a-InGaZnO4 obtained at a quenching rate of 3 K ps⁻¹, In atom (neighbours O at 2.04, 2.11, 2.13, 2.15 and 2.18 Å; nearest metal Zn at 2.91 Å; 3.06 Å from the defect) at interstitial H (charge 0; as H on metal; nearest metals Zn at 1.7 Å, Zn at 1.7 Å, Ga at 2.8 Å, In at 3.1 Å and In at 3.2 Å) by HSE06 on r2SCAN geometries (remark: a learned potential made the glass; the structure isn't a minimum in HSE06; this method's Ga and In couplings were 30 to 70% too small in two measured radicals; the isotropic part lacks core polarization; this form is never the stable one in HSE06) => isotropic ¹¹⁵In hyperfine coupling -43.6 MHz, principal ¹¹⁵In hyperfine value (smallest in size) -42.6 MHz, principal ¹¹⁵In hyperfine value (middle in size) -43.1 MHz, principal ¹¹⁵In hyperfine value (largest in size) -45.1 MHz